At the LDA level, an isolated sheet of Mo2SSe2Te (Cm, #8) (2 layers thick) shows a calculated VBM–CBM gap of 1.15 eV.